According to PBEsol, a neutral missing Sn atom (VSn) (next to 6 S) in a sheet of TaSn3S6Se2 (simulation box of 36 atoms) has a density of states within about 0.4 eV of the Fermi energy of 0.252 states/eV per atom.

At the r2SCAN level, Au replacing Pt (AuPt) (site 1 of 4) in Ca2Pt7ZnP3 in I-4m2, No. 119 (substituted fraction x = 1/14) shows a density of states within about 0.4 eV of the Fermi energy of 0.302 states/eV per atom.

At the r2SCAN+rVV10 level, Sc9Al3N2 in P-3m1, No. 164 shows a density of states within about 0.4 eV of the Fermi energy of 0.761 states/eV per atom.

At the HSE06 level, Br replacing C (BrC) (4-fold site) in Al8C3N4 in R-3m, No. 166 (substituted fraction x = 1/9) shows a density of states within about 0.4 eV of the Fermi energy of 0.130 states/eV per atom.

At the r2SCAN+SOC level, Zr replacing Hf (ZrHf) in Hf4Co7Ge6 in Im-3m, No. 229 (substituted fraction x = 1/8) shows a density of states within about 0.4 eV of the Fermi energy of 0.491 states/eV per atom.

At the BEEF-vdW level, Al replacing Zn (AlZn) in MnNi3Zn2 in P4/mmm, No. 123 (substituted fraction x = 1/8) shows a density of states within about 0.4 eV of the Fermi energy of 0.543 states/eV per atom, a spin polarization near the Fermi level of -14.68 %, a cell spin magnetic moment of 17.93 μ_B and a maximum spin magnetic moment on a single atom of 3.491 μ_B.

At the MVS level, NbPtNi4 in F-43m shows a density of states within about 0.4 eV of the Fermi energy of 0.872 states/eV per atom.

According to rev-vdW-DF2, a neutral missing N atom (VN) (4-fold site) in SrHf2N3 in Immm, No. 71 (simulation box of 30 atoms) has a density of states within about 0.4 eV of the Fermi energy of 0.302 states/eV per atom.

According to OFR2, Sb replacing Co (SbCo) in CaF2-type CoSi2 (substituted fraction x = 1/8) has a density of states within about 0.4 eV of the Fermi energy of 0.231 states/eV per atom.

At the r2SCAN+SOC level, Zr substituting for La in LaYZnAl in F-43m (1 in 8) shows a density of states within about 0.4 eV of the Fermi energy of 0.655 states/eV per atom.

At the LDA level, neutral antisite Ca on the Ag sublattice (CaAg) (site 2 of 5) in Ca2Ag7Al3 in P2/m, No. 10 (simulation box of 24 atoms) shows a density of states within about 0.4 eV of the Fermi energy of 0.400 states/eV per atom.

According to r2SCAN, Br replacing Se (BrSe) in CaLaSe2 in I4_1/amd, No. 141 (substituted fraction x = 1/16) has a density of states within about 0.4 eV of the Fermi energy of 0.409 states/eV per atom.

At the HSE06 level, Lu replacing Y (LuY) (17-fold site) in YSi3 in I4/mmm, No. 139 (substituted fraction x = 1/8) shows a density of states within about 0.4 eV of the Fermi energy of 0.298 states/eV per atom.

At the HSE06 level, W replacing Al (WAl) (11-fold site) in Pt2Al3 in P-3m1, No. 164 (substituted fraction x = 1/27) shows a density of states within about 0.4 eV of the Fermi energy of 0.177 states/eV per atom.

According to r2SCAN+SOC, Zr2AuGe2 in P4/mbm has a density of states within about 0.4 eV of the Fermi energy of 0.392 states/eV per atom.

At the r2SCAN level, a neutral Si vacancy in MnFeSi2 in P4/mmm (32-atom cell) (remark: doubtful: the cells may be in different spin or electronic states, so their differences needn't come from the stated change) shows a density of states within about 0.4 eV of the Fermi energy of 0.385 states/eV per atom and a cell spin magnetic moment of 8.475 μ_B.

At the r2SCAN level, a neutral In-on-Bi antisite in MgInBi in Pnma (24-atom cell) shows a density of states within about 0.4 eV of the Fermi energy of 0.306 states/eV per atom.

According to r2SCAN, neutral antisite Bi on the Ag sublattice (BiAg) (site 2 of 2) in Ag3BiTe4 in C2/m, No. 12 (simulation box of 24 atoms) has a density of states within about 0.4 eV of the Fermi energy of 0.379 states/eV per atom.

At the MS0 level, LiZrCuAu3 in R3m shows a density of states within about 0.4 eV of the Fermi energy of 0.515 states/eV per atom.

At the LDA level, a neutral Mg self-interstitial (Mg_i) in MgZr6Bi2 in P31m, No. 157 (simulation box of 27 atoms) shows a density of states within about 0.4 eV of the Fermi energy of 0.832 states/eV per atom.

According to r2SCAN, a neutral missing Pt atom (VPt) (site 1 of 3) in Pt3In in C2/m, No. 12 (simulation box of 32 atoms) has a density of states within about 0.4 eV of the Fermi energy of 0.522 states/eV per atom.

At the AM05 level, Y5Si3 in P6_3/mcm, No. 193 shows a density of states within about 0.4 eV of the Fermi energy of 0.686 states/eV per atom.

At the r2SCAN-L level, Ta2V3Mo in R-3m, No. 166 shows a density of states within about 0.4 eV of the Fermi energy of 0.744 states/eV per atom.

According to LDA, Pt replacing Pd (PtPd) in YPd2Si2 in I4/mmm, No. 139 (5.56% Pt substitution) has a density of states within about 0.4 eV of the Fermi energy of 0.492 states/eV per atom.

According to TM, Hg replacing Al (HgAl) (site 2 of 6) in AgCu3Al6 in P3m1, No. 156 (substituted fraction x = 1/18) has a density of states within about 0.4 eV of the Fermi energy of 0.293 states/eV per atom.

According to PBEsol, Zn replacing Ni (ZnNi) in TiNiGe in P-62m, No. 189 (16.7% Zn substitution) (remark: doubtful: the average over energy may be far from the value at the Fermi level itself, and can even change the other way) has a density of states within about 0.4 eV of the Fermi energy of 0.687 states/eV per atom.

At the HSE12s level, Ag replacing Cu (AgCu) (site 3 of 5) in Pt7Cu5 in P4mm, No. 99 (20% Ag substitution) shows a density of states within about 0.4 eV of the Fermi energy of 0.527 states/eV per atom.

According to HISS, TiPd2 in I4/mmm, No. 139 has a density of states within about 0.4 eV of the Fermi energy of 0.398 states/eV per atom.

According to HSE06, a neutral missing Ga atom (VGa) (site 3 of 3) in Sr2IrPt3Ga4 in P-4m2, No. 115 (simulation box of 30 atoms) has a density of states within about 0.4 eV of the Fermi energy of 0.308 states/eV per atom.

At the PBEsol level, Co replacing Ni (CoNi) in Zr2PdNiCu2In2 in P-4m2, No. 115 (substituted fraction x = 1/4) shows a density of states within about 0.4 eV of the Fermi energy of 0.476 states/eV per atom, a spin polarization near the Fermi level of -4.01 %, a cell spin magnetic moment of 0.675 μ_B and a maximum spin magnetic moment on a single atom of 0.755 μ_B.

According to HSE06, FeCo9 in P-6m2 has a density of states within about 0.4 eV of the Fermi energy of 0.451 states/eV per atom, a spin polarization near the Fermi level of -52.07 % and a maximum spin magnetic moment on a single atom of 3.103 μ_B.

At the PBEsol level, Ta replacing Ti (TaTi) (site 1 of 2) in Ti2MoC3 in Pnma, No. 62 (substituted fraction x = 1/16) shows a density of states within about 0.4 eV of the Fermi energy of 0.351 states/eV per atom.